Computed values

Compound  System  Theory  one third of the trace of the static dielectric tensor at fixed strain  Smallest principal value of ε$_r$^S (static)  ε$_2$^S (static, ε$_1$^S ≤ ε$_2$^S ≤ ε$_3$^S, principal values)  ε$_{max}$^S (static, largest principal value)
monoclinic (P21/c) HfO2 with Al on 6.25% of the cation sites and F on 3.12% of the anion sites  stress-free, one quasi-random Hf30Al2O62F2 cell  r²SCAN  17.7  14.6  18.6  19.9